{"compound": "cubic lutetium nitride (LuN)", "space_group": "Fm-3m", "system": "under biaxial strain of +0.8% in the (001) plane", "method": "WC", "theoretical band gap [eV]": 0.00, "expt.": "unstrained LuN (rock-salt, Fm-3m): band gap 1.55 eV"}
{"compound": "orthorhombic SiGe", "space_group": "Imm2", "system": "under biaxial strain of +1% in the (001) plane", "method": "DFT-PBEsol", "remark": "doubtful: the gap is so narrow that the bands may be crossed or inverted", "theoretical band gap [eV]": 0.04, "expt.": "Si0.5Ge0.5 (alloy, amorphous): optical gap 1.45 eV (film, hydrogenated a-Si,Ge:H, about 50 at.% Ge, glow discharge, Tauc plot)"}